AlF₃(11-20) covered by Te(10-10) by r2SCAN+rVV10 → work of separation 0.16 J/m², shortest distance across 3.14 Å, interface dipole -0.29 eV
Ga- or In-site Sn at the In₀.₂₅Ga₀.₇₅As-on-GaAs(001) interface, 1.56×10¹⁴ per cm² by HSE06 hybrid DFT → energy relative to the main interface site (in place of Ga, in the interior of GaAs) 0.07 eV, energy relative to the main interface site (in place of Ga, in the third atomic layer of GaAs) 0.00 eV, energy relative to the main interface site (in place of Ga, in the second atomic layer of In0.25Ga0.75As) 0.00 eV, energy relative to the main interface site (in place of Ga, in the interior of In0.25Ga0.75As) -0.06 eV
BaMg₂Sb₂(0001) covered by RuAl₂(001) by r2SCAN+rVV10 → work of separation 1.62 J/m², shortest distance across 2.69 Å, interface dipole 1.38 eV
P-6m2 WN(0001) on P21 HfZrO4(102) [ferroelectric hafnia (210)] by r2SCAN+rVV10 → shortest distance across 1.97 Å, interface dipole 1.40 eV
GaN(0001) covered by TaPt₃ by r2SCAN meta-GGA → interface energy 1.97 J/m²
I-42m Zr3GeO8(001) on P42/mnm MoO2(001) by r2SCAN+rVV10 (remark: this method missed its lab check) → electronic permittivity of the film along the normal 4.55
Si(100) covered by α-FeSi₂, with Ga segregated at the interface by r2SCAN meta-GGA → interface energy 1.23 J/m²
largely disordered PbZr on top of amorphous Al₂O₃, with 4.5 O/nm² at the interface by r2SCAN meta-GGA (remark: a learned potential made the glass) → work function of the parted electrode 4.293 eV
CaB₂O₄(001) covered by CuS₂(100) by r2SCAN+rVV10 → shortest distance across 2.15 Å, interface dipole 0.43 eV
Cu₂MgSiS₄(110) covered by ZnGa₂O₄(111) by r2SCAN+rVV10 → work of separation 1.89 J/m², shortest distance across 2.00 Å, interface dipole -1.09 eV
O interstitial at the interface between the Si layer and the underlying Si₀.₇₅Ge₀.₂₅(001), 1.66×10¹⁴ per cm² by HSE06 hybrid DFT (remark: the alloy is an ordered stand-in; a nearly equal site gives another shift) → segregation energy (from the interior of Si0.75Ge0.25) 0.01 eV, segregation energy (from the interior of Si) -0.03 eV, partition energy (inside Si less inside Si0.75Ge0.25) 0.05 eV, shift of the band offsets (Si less Si0.75Ge0.25) -0.07 eV
crystalline Hf3Nb on amorphous ZrO2 with 2 O/nm² between them by r2SCAN with HSE06 band edges (remark: a learned potential made the glass; doubtful) → hole barrier 4.294 eV